First-principles data

With DFT (r2SCAN), we obtain for InAsO3 (Pnma) a K_0 of 124 GPa.